DFT results

monoclinic C2H2N4O12 in P21/c / r²SCAN+rVV10 / V_zz at the C nucleus -4.26 ×10²¹ V/m² / C-site field-gradient asymmetry parameter 0.68 / V_zz at the H nucleus 2.49 ×10²¹ V/m² / H-site field-gradient asymmetry parameter 0.04 / magnitude of C_Q(H) 0.172 MHz / max. NQR freq. (H) 0.131 MHz
rhombohedral CsAcS2 in R-3m / r²SCAN+rVV10 / V_zz at the Cs nucleus -10.9 ×10²¹ V/m² / Cs-site field-gradient asymmetry parameter 0.00 / magnitude of C_Q(Cs) 0.901 MHz / max. NQR freq. (Cs) 0.193 MHz / V_zz at the Ac nucleus 15.7 ×10²¹ V/m² / Ac-site field-gradient asymmetry parameter 0.00